| Crystal | Symmetry | Case | Theory | Result |
|---|---|---|---|---|
| Mg2PtZn | P4/mmm | - | GGA-PBEsol | calculated density 7.912 g cm⁻³; nearest-neighbor distance averaged over all atoms 2.737 Å; a 3.195 Å; unit cell dimension c 6.356 Å; average distance from the Mg site to its 10 nearest neighbors 2.830 Å |
| Sr2TiSnO6 | Fm-3m | +1% uniaxial strain along [110] | GGA-PBEsol | calculated density 5.748 g cm⁻³; nearest-neighbor distance averaged over all atoms 2.126 Å; shortest O nearest-neighbour distance 1.940 Å; longest O–neighbour distance in the first coordination sphere 2.040 Å; average transverse strain -0.255 % |